DFT results

Q: What does an optimally tuned hybrid with spin-orbit coupling give for ilmenite-type ZnGeO3 [R-3]?
A: The calculated band gap is 5.21 eV.

Task: estimate the r2SCAN+rVV10 result for the (11-21) surface of Zn4CaTe5 [P3m1, no. 156].
Answer: surface energy 0.36 J/m2